DFT results

RbCrH4 (#123) / r²SCAN / density ρ 3.12 g/cm3 / signed distance to the hull of all other phases (positive above) 42 meV per atom / energy of cohesion 2.40 eV per atom
Li2CdGe (#225) / r²SCAN / density ρ 5.08 g/cm3 / signed distance to the hull of all other phases (positive above) 77 meV per atom / energy of cohesion 2.28 eV per atom / DOS at EF 0.32 per eV per atom
NbO2I (Pnma) / r2SCAN+rVV10 / density ρ 5.42 g/cm3 / signed distance to the hull of all other phases (positive above) -20 meV per atom / energy of cohesion 5.71 eV per atom
K2B3H11 (#8) / GGA-PBE / density ρ 1.05 g/cm3 / signed distance to the hull of all other phases (positive above) 29 meV per atom / energy of cohesion 3.14 eV per atom
Co4Fe3Cr5S16 (#3) / r²SCAN / density ρ 4.03 g/cm3 / signed distance to the hull of all other phases (positive above) 35 meV per atom / energy of cohesion 4.24 eV per atom / DOS at EF 0.07 per eV per atom
LaPtSi (#194) / r²SCAN / density ρ 8.94 g/cm3 / signed distance to the hull of all other phases (positive above) 30 meV per atom / energy of cohesion 5.98 eV per atom / DOS at EF 0.81 per eV per atom
MnF2 (#205) / r2SCAN+U+rVV10 / density ρ 4.33 g/cm3; vs measured: MnF2 (P42/mnm): density 4 g/cm³
Zr5Fe2H12 (#65) / r²SCAN / density ρ 5.82 g/cm3 / signed distance to the hull of all other phases (positive above) 36 meV per atom / energy of cohesion 3.93 eV per atom / DOS at EF 0.16 per eV per atom
CsNaCoO3 (#4) / r2SCAN+rVV10 / density ρ 4.36 g/cm3 / signed distance to the hull of all other phases (positive above) 38 meV per atom / energy of cohesion 4.06 eV per atom
Zr4Tc4Si7 (I4/mmm) / r²SCAN / density ρ 6.67 g/cm3 / signed distance to the hull of all other phases (positive above) 88 meV per atom / energy of cohesion 6.11 eV per atom / DOS at EF 0.48 per eV per atom
TmNi2Sn (#194) / r²SCAN / density ρ 9.92 g/cm3 / signed distance to the hull of all other phases (positive above) 6 meV per atom / DOS at EF 0.55 per eV per atom
PrAg4Zn (F-43m) / r²SCAN / density ρ 8.77 g/cm3 / signed distance to the hull of all other phases (positive above) 77 meV per atom / DOS at EF 0.58 per eV per atom
La2YGe6 (Pmm2) / r²SCAN / density ρ 6.38 g/cm3 / signed distance to the hull of all other phases (positive above) 71 meV per atom / energy of cohesion 4.58 eV per atom / DOS at EF 0.36 per eV per atom
AgTe (#63) / GGA-PBE / density ρ 6.67 g/cm3 / signed distance to the hull of all other phases (positive above) 67 meV per atom / energy of cohesion 2.45 eV per atom / DOS at EF 0.53 per eV per atom; vs measured: AgTe (empressite, Pnma): density 7.51 g/cm³ (298 K, specific gravity)
tetragonal V2O(PO4) / GGA-PBE / density ρ 3.89 g/cm3 / signed distance to the hull of all other phases (positive above) 33 meV per atom / energy of cohesion 5.89 eV per atom / DOS at EF 0.71 per eV per atom
Co2(AsO4)F (I41/amd) / r2SCAN+U / density ρ 4.65 g/cm3
Hf5Ga3 (P63/mcm) / GGA-PBE / density ρ 11.56 g/cm3 / signed distance to the hull of all other phases (positive above) -12 meV per atom / energy of cohesion 5.43 eV per atom / DOS at EF 0.95 per eV per atom
Lu2YZrN4 (#123) / r²SCAN / density ρ 9.20 g/cm3 / energy of cohesion 6.71 eV per atom / DOS at EF 0.15 per eV per atom
RbAu2Br5Cl2 (#15), spin polarization neglected / r2SCAN+rVV10 / density ρ 5.26 g/cm3 / energy of cohesion 2.50 eV per atom
K2OsBr6 (#14) / r2SCAN+rVV10 / density ρ 4.66 g/cm3 / signed distance to the hull of all other phases (positive above) -38 meV per atom / energy of cohesion 3.20 eV per atom
KLaS2 (R-3m) / r2SCAN+rVV10 / density ρ 3.51 g/cm3 / energy of cohesion 5.03 eV per atom
LuHf2TaO8 (#3) / r²SCAN / density ρ 9.40 g/cm3 / signed distance to the hull of all other phases (positive above) 51 meV per atom / energy of cohesion 7.59 eV per atom
Hg3AsTe4Cl (#186) / r2SCAN+rVV10 / density ρ 7.16 g/cm3 / energy of cohesion 2.09 eV per atom
CaRh2 (Fd-3m) / GGA-PBE / density ρ 7.55 g/cm3 / signed distance to the hull of all other phases (positive above) -242 meV per atom / energy of cohesion 4.86 eV per atom / DOS at EF 1.29 per eV per atom
Ca(O2)2 (#140) / r²SCAN / density ρ 2.68 g/cm3 / energy of cohesion 3.89 eV per atom
Fe3Al3O6(BO3)2 (#11) / r²SCAN / density ρ 3.96 g/cm3 / signed distance to the hull of all other phases (positive above) 50 meV per atom / energy of cohesion 6.04 eV per atom
Mn3Ir3BeGe2 (P-62m) / r²SCAN / density ρ 12.06 g/cm3 / signed distance to the hull of all other phases (positive above) -20 meV per atom / energy of cohesion 5.21 eV per atom / DOS at EF 0.28 per eV per atom
La2Rh9B6 (#191) / r²SCAN / density ρ 8.94 g/cm3 / signed distance to the hull of all other phases (positive above) -84 meV per atom / energy of cohesion 6.24 eV per atom / DOS at EF 0.22 per eV per atom
TmPtAl (#62) / GGA-PBE / density ρ 11.22 g/cm3 / signed distance to the hull of all other phases (positive above) -75 meV per atom / DOS at EF 0.44 per eV per atom
CuUNS (#129) / r²SCAN / density ρ 9.29 g/cm3 / signed distance to the hull of all other phases (positive above) 49 meV per atom / energy of cohesion 5.52 eV per atom / DOS at EF 0.33 per eV per atom
U2PS (#15) / r²SCAN / density ρ 9.97 g/cm3 / signed distance to the hull of all other phases (positive above) -11 meV per atom / energy of cohesion 5.90 eV per atom / DOS at EF 0.67 per eV per atom
Zr5Sn (#189) / r²SCAN / density ρ 6.94 g/cm3 / signed distance to the hull of all other phases (positive above) 84 meV per atom / energy of cohesion 5.48 eV per atom / DOS at EF 1.09 per eV per atom